- SnSr2O4 (Cmce, orthorhombic), Ni interstitial: the study of a defect (r²SCAN, against HSE06's band edges) formation energy of the defect with the Fermi level at mid-gap, under growth conditions that favour it 2.17 eV, ΔEf of the interstitial (EF at mid-gap, μ of the pure element) 2.17 eV
- Bi2ZnBa (I4/mmm, tetragonal): r²SCAN+rVV10 formation energy per atom -0.6 eV per atom
- Ni21Ca2B6 (Fm-3m, cubic): r2SCAN K0 200 GPa
- B1 CaTe: HSE06 formation energy per atom -1.8 eV per atom; vs observed: formation enthalpy = -263.6 kJ/mol, or -1.366 eV/atom (B1, 298.15 K)
- BaRbPO4 (Pnma, orthorhombic): r²SCAN+rVV10 volumetric mass density 4.76 g/cm3, energy relative to competing phases -36 meV/atom, cohesive energy 5.52 eV per atom
- Sr12Ga14O33 (I-4): r2SCAN volumetric mass density 4.23 g/cm3, energy relative to competing phases 37 meV/atom, cohesive energy 5.16 eV per atom
- Ga2PdTm (112) surface (Cmcm, orthorhombic): r2SCAN γ_surf 1.4 J/m²
- Zn3CdSe4 (P-43m, cubic): r2SCAN electronic dielectric permittivity εel (r2SCAN meta-GGA) 6.44
- AgZr3N (011) surface (Cmcm, orthorhombic): r2SCAN work function φ 3.6 eV
- Dy2Zr2O7 (Fd-3m): r2SCAN modulus of rigidity 99 GPa, E 251 GPa
- CrNb4Si3 (I4/mcm, tetragonal): r2SCAN computed electronic band gap 0.0 eV
- IrSrTeO6 (P312, trigonal): r2SCAN volumetric mass density 6.51 g/cm3, energy relative to competing phases 28 meV/atom, cohesive energy 4.73 eV per atom
- MoSmO4Cl (C2/m, monoclinic): HSE06 volume per atom 18 Å³ per atom
- AcH2I (P-3m1, trigonal): r²SCAN+rVV10 net magnetization 0.0 μ_B/atom
- SnSi23Se48 (C2): rev-vdW-DF2 volumetric mass density 3.75 g/cm3, energy relative to competing phases 24 meV/atom
- Pb2Cd7 (0001) surface (R-3m, rhombohedral): r2SCAN work function φ 4.1 eV
- NbNi4As2 (P42/mnm), interstitial N: r2SCAN binding energy Eb of one inserted N atom -0.96 eV, relaxation volume Ω_rel of an interstitial nitrogen atom 10.1 Å3, net cell magnetic moment change ΔM for one added N atom 0.00 Bohr magnetons
- moganite-type AlPO4 (P2/c, monoclinic): r2SCAN formation energy per atom -2.9 eV per atom; vs observed: AlPO4 (phase not stated): formation enthalpy = -1733.8 kJ/mol (single crystal, 298 K)
- Zr6CN5 (C2/m, monoclinic): r2SCAN net magnetization 0.0 μ_B/atom
- Bi2MoO6 (Aea2): HSE06 minimum site-exchange energy of two unlike atoms 1.90 eV
- Al8Ga7AgSb16 (P1, triclinic): HSEsol computed electronic band gap 0.0 eV
- TlBiTe2 (R-3m): r²SCAN+rVV10 modulus of rigidity 20 GPa, E 51 GPa
- tetragonal CdCu2GeSe4 (110) surface, slab: large: the study of adsorption in HSE06+D4 (starting from r²SCAN's structures) E_ads of CO (HSE06+D4) -0.87 eV
- inverse perovskite InSm3N: r2SCAN (remark: 4f moments left out) net magnetization 0.0 μ_B/atom